{"formula": "polar o-phase (Pca21) HfO2 (100) film with 7 layers of metal ions and vacuum on both sides", "case": "c as the polar axis, unpassivated", "xc": "LDA on r²SCAN+rVV10 geometries", "remark": "not checked against measurements", "surface energy γ (mean of both faces) [J/m2]": 1.91, "excess energy over the monoclinic bulk crystal (space group P21/c) [meV per cation]": 479.6, "ΔE_bulk of the parent phase relative to the m-phase (P21/c) [meV per cation]": 48.6, "unsigned vacuum potential jump ΔV_vac between opposite faces [eV]": 0.01}
{"formula": "freestanding (100)-oriented antipolar Pbca Hf0.5Zr0.5O2 thin film with a thickness of 6 cation layers", "case": "indexing cell: 10.0 × 5.2 × 5.1 Å, cation order: alternating Hf/Zr planes, biaxial strain: +1.5%, adsorbates: none", "xc": "one-shot HSE06 on r²SCAN+rVV10 orbitals and geometries", "remark": "not checked against measurements", "surface energy γ (mean of both faces, relative to the equally strained crystal) [J/m2]": 1.75, "energy with respect to strain-free monoclinic bulk (P21/c) [meV per cation]": 575.0, "bulk energy change from the unstrained monoclinic (P21/c) phase to the parent crystal at the slab's strain [meV per cation]": 77.5}
{"formula": "freestanding (001)-oriented antipolar Pbca ZrO2 thin film with a thickness of 6 cation layers", "case": "10.1 × 5.3 × 5.1 Å cell setting, bare surfaces, lateral lattice parameters relaxed, areas from the unrelaxed slab", "xc": "r²SCAN+rVV10", "remark": "not checked against measurements", "surface energy γ (mean of both faces) [J/m2]": 2.02, "excess energy over the monoclinic bulk crystal (space group P21/c) [meV per cation]": 577.6, "ΔE_bulk of the parent phase relative to the m-phase (P21/c) [meV per cation]": 21.0, "unsigned vacuum potential jump ΔV_vac between opposite faces [eV]": 0.00}